formula & symmetry & system & theory & result \\
\hline
BiTaO4 & P-1 & Lu substituting for Bi (site 2 of 2), 1 in 4 & HSE06 hybrid DFT & unit-cell parameter a 5.486 Å; b lattice parameter 7.730 Å; length of lattice vector c 7.694 Å; average bond length at the dopant site (7 nearest neighbors) 2.331 Å; ΔV_atom/V_atom -2.889 % \\
Al₆Au₃Sr₂ & P31m, No. 157 & calcium-for-strontium substitution (Ca_Sr), 1 in every 6 substituted & r2SCAN meta-GGA & unit-cell parameter a 7.954 Å; length of lattice vector c 4.245 Å; average bond length at the dopant site (15 nearest neighbors) 3.372 Å; ΔV_atom/V_atom -0.944 % \\